Computed values

With PBEsol, we obtain for B substituting for N (site 2 of 4) in Nb3V2CN4 (Amm2) (25% B) a D(E) averaged from about 0.4 eV below to about 0.4 eV above E_F of 0.546 states/eV per atom.